{"formula": "the reaction Rh(C2H4)2(acac)* → Rh(CH3C(O)CHC(CH2)O)(C2H4)2* + H* on Rh(211) precovered with 11.2 B per nm²", "case": "1.78 nm² cell, acac: acetylacetonate", "xc": "RPBE//rev-vdW-DF2", "remark": "it binds differently on the clean surface", "transition-state energy relative to that on the clean surface, both referenced to the gas phase [eV]": 0.48}
{"formula": "HCOOH* → COOH* + H* on Ir(211) precovered with 12.8 F/nm²", "case": "cell cross-section 1.09 nm^2", "xc": "optB88-vdW//rev-vdW-DF2", "remark": "the same calculation in rev-vdW-DF2 missed its lab check on clean surfaces' barriers; the layer rearranges into a higher form than its reference, and a lower one may exist; the clean surface's value is doubtful", "transition-state energy relative to that on the clean surface, both referenced to the gas phase [eV]": 1.28}
{"formula": "surface reaction SiCl4(a) → SiCl3(a) + Cl(a) on the Si termination of Mo3Si(110) in the presence of 8.9 preadsorbed Si atoms per nm²", "case": "cell cross-section 1.35 nm^2", "xc": "optB88-vdW//rev-vdW-DF2", "remark": "the same calculation in rev-vdW-DF2 missed its lab check on clean surfaces' barriers; the clean surface's value is doubtful; it binds differently on the clean surface", "transition-state energy relative to that on the clean surface, both referenced to the gas phase [eV]": 0.72}
{"formula": "reaction Ru(PhEt)(chd)* → Ru(chd)* + PhEt* on Ru(10-15) precovered with 1.2 PhEt per nm²", "case": "1.69 nm² cell, PhEt: ethylbenzene, chd: 1,3-cyclohexadiene", "xc": "r2SCAN+rVV10//rev-vdW-DF2", "remark": "the same calculation in rev-vdW-DF2 missed its lab check on clean surfaces' barriers; the saddle has no imaginary mode on a rigid slab; the clean surface's value is doubtful", "transition-state energy relative to that on the clean surface, both referenced to the gas phase [eV]": 0.79}
{"formula": "reaction CH3CH(CH2)CH3* → CH3C(CH2)CH3* + H* on Al-terminated θ-CuAl2(001) precovered with 2.7 (Cp) per nm²", "case": "cell cross-section 1.83 nm^2", "xc": "r2SCAN+rVV10//rev-vdW-DF2", "remark": "the same calculation in rev-vdW-DF2 missed its lab check on clean surfaces' barriers; the layer rearranges into a higher form than its reference, and a lower one may exist; it binds differently on the clean surface; the clean surface's cell may differ in width", "transition-state energy relative to that on the clean surface, both referenced to the gas phase [eV]": 1.20}
{"formula": "reaction SiH3N(CH3)2* → SiH2N(CH3)2* + H* on Ru/Si-terminated CsCl-type RuSi(110) precovered with 14.4 Si per nm²", "case": "cell cross-section 0.97 nm^2", "xc": "optB88-vdW//rev-vdW-DF2", "remark": "the same calculation in rev-vdW-DF2 missed its lab check on clean surfaces' barriers; the surface itself rearranges; it binds differently on the clean surface", "transition-state energy relative to that on the clean surface, both referenced to the gas phase [eV]": 1.96}
{"formula": "CH3* → CH2* + H* elementary reaction on Si-terminated PtSi ((011) facet, axes b < a < c) with an Si precoverage of 15.8 per nm²", "case": "cell cross-section 1.58 nm^2", "xc": "optB88-vdW//rev-vdW-DF2", "remark": "the same calculation in rev-vdW-DF2 missed its lab check on clean surfaces' barriers; the barrier may be too high, as the path starts above the reactants' lowest state; the surface itself rearranges; the search may have missed a lower arrangement of the layer", "transition-state energy relative to that on the clean surface, both referenced to the gas phase [eV]": 0.33}
{"formula": "elementary step SiH2I2* → SiH2I* + I* on the Si termination of NbSi2(10-12) at 9.1 nm⁻² Cl precoverage", "case": "cell cross-section 1.53 nm^2", "xc": "rev-vdW-DF2", "remark": "this method missed its lab check on clean surfaces' barriers; the layer has a lower arrangement that the search missed; the surface itself rearranges; counts from the reactant's rearranged layer; the top may be too high, as its layer is in a higher form than the reactant's; the search may have missed a lower arrangement of the layer; may include a further rebuilding of the surface; it binds differently on the clean surface", "transition-state energy relative to that on the clean surface, both referenced to the gas phase [eV]": 3.88}
{"formula": "N2O* → NO* + N* on Mo(110) precovered with 10.7 CO/nm²", "case": "cell cross-section 1.12 nm^2", "xc": "optB88-vdW//rev-vdW-DF2", "remark": "the same calculation in rev-vdW-DF2 missed its lab check on clean surfaces' barriers; the barrier may be too high, as the path starts above the reactants' lowest state; the clean surface's value is doubtful", "transition-state energy relative to that on the clean surface, both referenced to the gas phase [eV]": 1.77}
{"formula": "reaction NiCp(NO)* → Ni(Cp)* + NO* on Si-terminated NiSi2(111) precovered with 7.8 H per nm²", "case": "cell cross-section 1.15 nm^2", "xc": "optB88-vdW//rev-vdW-DF2", "remark": "the same calculation in rev-vdW-DF2 missed its lab check on clean surfaces' barriers; the layer rearranges into a higher form than its reference, and a lower one may exist; it binds differently on the clean surface", "transition-state energy relative to that on the clean surface, both referenced to the gas phase [eV]": 1.17}
{"formula": "the reaction Ni(dmap)2* → Ni(dmap)* + dmap* on Ni/Si-terminated NiSi(111) precovered with 13.0 Si per nm²", "case": "1.54 nm² cell, dmap: 1-dimethylamino-2-propoxide", "xc": "optB88-vdW//rev-vdW-DF2", "remark": "the same calculation in rev-vdW-DF2 missed its lab check on clean surfaces' barriers; the search may have missed a lower arrangement of the layer; the clean surface was searched harder than the layer; it binds differently on the clean surface; the clean surface's cell may differ in width", "transition-state energy relative to that on the clean surface, both referenced to the gas phase [eV]": 2.71}
{"formula": "surface reaction SiHCl3* → SiCl3* + H* over MnP-structured RhSi(011), Si-terminated, axes b < a < c, with a preadsorbed F density of 10.1 per nm²", "case": "cell cross-section 1.58 nm^2", "xc": "rev-vdW-DF2", "remark": "this method missed its lab check on clean surfaces' barriers; the layer has a lower arrangement that the search missed; the surface itself rearranges; counts from the reactant's rearranged layer; the top may be too high, as its layer is in a higher form than the reactant's; may include a further rebuilding of the surface; it binds differently on the clean surface", "transition-state energy relative to that on the clean surface, both referenced to the gas phase [eV]": 0.71}
{"formula": "the reaction Ni(iPr-dad)2* → Ni(CH3CH(CH3)NCHCHNC(CH3)CH3)(iPr-dad)* + H* on Al/Ni-terminated NiAl(110) precovered with 0.6 iPr-dad per nm²", "case": "1.64 nm² cell, iPr-dad: 1,4-diisopropyl-1,4-diazabutadiene", "xc": "RPBE//rev-vdW-DF2", "transition-state energy relative to that on the clean surface, both referenced to the gas phase [eV]": 0.67}
{"formula": "fragmentation of adsorbed WOCl4 into adsorbed WCl4 and one oxygen adatom on the Si-terminated (112) face of tetragonal WSi2 with silicon predeposited at an areal density of 14.5 atoms/nm²", "case": "cell cross-section 1.24 nm^2", "xc": "RPBE//rev-vdW-DF2", "remark": "the barrier may be too high, as the path starts above the reactants' lowest state; the saddle has no imaginary mode on a rigid slab; the search may have missed a lower arrangement of the layer; the clean surface was searched harder than the layer; further bonds break past the saddle", "transition-state energy relative to that on the clean surface, both referenced to the gas phase [eV]": -0.09}
{"formula": "reaction AlH3(N(CH3)3)* → AlH2(N(CH3)3)* + H* on Al-terminated Al3Ti(110) precovered with 15.0 F per nm²", "case": "cell cross-section 1.4 nm^2", "xc": "rev-vdW-DF2", "remark": "this method missed its lab check on clean surfaces' barriers; the layer has a lower arrangement that the search missed; the barrier may be far too high, as the path may not begin at the reactant's lowest pose; the surface itself rearranges; counts from the reactant's rearranged layer; the top may be too high, as its layer is in a higher form than the reactant's; may include a further rebuilding of the surface; it binds differently on the clean surface", "transition-state energy relative to that on the clean surface, both referenced to the gas phase [eV]": 1.56}
{"formula": "the reaction Ti(CH3)Cl3* → Ti(CH3)Cl2* + Cl* on Al-terminated γ-TiAl(110) precovered with 8.8 Cl per nm²", "case": "1.37 nm² cell", "xc": "RPBE//rev-vdW-DF2", "remark": "the surface itself rearranges; counts from the reactant's rearranged layer; the top may be too high, as its layer is in a higher form than the reactant's; the search may have missed a lower arrangement of the layer; may include a further rebuilding of the surface; the layer is metastable; only an estimate, as no saddle converged; it binds differently on the clean surface", "transition-state energy relative to that on the clean surface, both referenced to the gas phase [eV]": 5.64}